{"compound": "Y2TeO6", "space_group": "P212121", "method": "r2SCAN meta-GGA", "E_form [eV/atom]": -2.79}
{"compound": "Na2Mg5Al4P8", "space_group": "P1, no. 1", "method": "HSE06 hybrid DFT", "calculated E_g [eV]": 2.32}
{"compound": "Cu3PS4", "space_group": "Pmn21", "method": "HSE06 hybrid DFT", "calculated smallest direct band-gap energy E_g,dir [eV]": 2.34}
{"compound": "Al2Ge2TeO10", "space_group": "P42/mnm", "system": "(101) surface", "method": "HSE06, as a correction to r2SCAN+rVV10", "remark": "about 1.0 eV more on a face of like energy", "ionisation energy calculated with HSE06 [eV]": 8.76, "E_vac − E_CBM (HSE06, most stable face) [eV]": 5.01}